Computed values

Calculations on ZnSnSbP (space group Cc) (temperature: 300, carriers: electrons, doping: 19) with r²SCAN yield a high-frequency dielectric constant ε∞ used in the AMSET calculation of 14.2, an AMSET input static dielectric constant ε0 of 16.3, an effective polar phonon frequency in energy units of 31 meV and a longitudinal elastic constant supplied to AMSET of 104 GPa.